Simulation summary

compound; theory; remark; energy of reaction with all species adsorbed separately [eV]
cyclo[CH(O)CHCHCHCH]_ads → Cp_ads + O_ads on the (100) facet of Ir; r2SCAN+rVV10//rev-vdW-DF2; not checked against measurements; -0.75